Calculations on the elementary step BHCl2* + * → BHCl* + Cl* on Mo(321) with rev-vdW-DF2 (remark: not checked against measurements) yield a reaction energy (each species adsorbed separately) of -1.28 eV.
With RPBE//rev-vdW-DF2, we obtain for dissociation of adsorbed SiCl2I2 into SiCl2I* and I* on Si-terminated NiSi2(111) (remark: not checked against measurements) a reaction energy (each species adsorbed separately) of -1.07 eV.